{"formula": "VP2O7", "sg": "P2_1/c, No. 14", "xc": "DFT-PBEsol", "lattice constant a [Å]": 8.675, "lattice constant b [Å]": 5.133, "lattice constant c [Å]": 13.13, "density [g/cm³]": 2.852, "mean distance to the nearest neighbour [Å]": 1.563, "β of the conventional cell [°]": 116.4}